DFT results

formula; space group; case; theory; remark; result
MoSeS; P-6m2; -; a calculation of effective masses (r2SCAN on HSE06+D3's structure, without spin-orbit coupling); -; "hole mass in the heaviest direction 12.48 mₑ; holes' distance to the next band at their edge 0.76 eV; electrons' least distance to the next band, among the states near their edge 0.93 eV; holes' least distance to the next band, among the states near their edge 0.70 eV"
BaHg2Sn2; I4/mmm; wavelength: 800, thickness: 10; DFT (PBEsol); -; "yellowness b* -4; chroma C* 4; share of sunlight that a flat surface absorbs 38 %; transmittance of daylight through a film 10 nm thick 17 %; width of the hyperbolic range of photon energy 0.00 eV; contrast of the reflectance between polarisations at 800 nm 10 points"
Cs2NiO2; I4/mmm; -; r2SCAN+rVV10, averaged at 300 K; -; mean hole mass 6.54 mₑ
α-BiI; -; -; r2SCAN+rVV10; -; electron effective mass 0.23 m_e
CaY3Si; Pm-3m; -; DFT (PBE); -; magnetic moment 0.00 μB/atom
KNa2Li2Bi4; I4/mmm; -; r2SCAN+rVV10; -; "width of the hyperbolic range of photon energy 2.31 eV; chroma C* 8; lightness L* 88; redness a* -3; yellowness b* 7; least plasma energy over polarisations 0.88 eV"
PbLaO2Cl; Cmcm; -; r2SCAN meta-GGA; -; "electronic permittivity 4.56; lowest optical vibration at Γ 78 cm⁻¹; highest vibration at Γ, with the longitudinal shift 549 cm⁻¹; mean frequency of the polar vibrations 120 cm⁻¹"
Na3(SeO4)F; P-43m; -; r2SCAN, for one domain at 0 K; -; size of the longitudinal piezoelectric coefficient d along c 0.0 pC/N
KLiSiF6; P-31c; -; r2SCAN+rVV10; -; volume 13.2 Å³/atom
Cs2Ag3I7; Pm; -; r2SCAN+rVV10; -; volume 40.5 Å³/atom
PbSb2Te4; R-3m; -; r2SCAN+rVV10; -; theoretical band gap 0.47 eV
T′-Sm2CuO4; I4/mmm; -; derived from VASP (r2SCAN) and from harmonic phonons (PBEsol); -; harmonic heat capacity per volume at 298 K by PBEsol 2.63 MJ/(m³·K)
TlC2O2; Fmmm; -; r2SCAN+rVV10; -; theoretical band gap 2.35 eV
NaCuS; Cmcm; -; r2SCAN+rVV10; -; formation energy -0.71 eV/atom
Re3N; R3m; -; r2SCAN meta-GGA; -; magnetic moment 0.00 μB/atom
NaLiZnCl4; Pna21; -; r2SCAN+rVV10; -; magnetic moment 0.00 μB/atom
Os2PtBe; P4mm; -; r2SCAN meta-GGA; -; "depth of absorption at 30.4 nm by TDDFT 16.4 nm; depth of absorption at 58.4 nm by TDDFT 4.5 nm; reflectance at 30.4 nm by TDDFT 1.7 %; reflectance at 58.4 nm by TDDFT 29.6 %"
PtBr2; Pnnm; -; rev-vdW-DF2; -; volume 26.7 Å³/atom
Na2PbMgO4; P2/m; -; r2SCAN meta-GGA; -; formation energy -1.83 eV/atom
ZrSn2O6; P-31m; -; r2SCAN+rVV10; -; volume 12.1 Å³/atom
CsNbO2F2; P4/mmm; -; DD-r2SCANH with spin-orbit coupling; -; excess of the least direct gap over the band gap by DD-r2SCANH 0.99 eV
La3Th5P8; R-3m; -; DFT (PBEsol); -; "mean linear thermal expansion at 300 K in the full quasi-harmonic approximation by PBEsol 6.9 10⁻⁶/K; share of the other modes' expansion at 300 K that stiffening modes cancel, by PBEsol 2 %"
Na2LiPdH6; Fm-3m; -; r2SCAN meta-GGA; -; "density 2.82 g/cm³; cohesive energy 2.43 eV/atom; states at Fermi level 0.231 per eV per atom"
Rb2AsCl5; I4mm; -; r2SCAN+rVV10; with a line 96% as strong at 159 cm⁻¹; strongest Raman line between 120 and 400 cm⁻¹ 186 cm⁻¹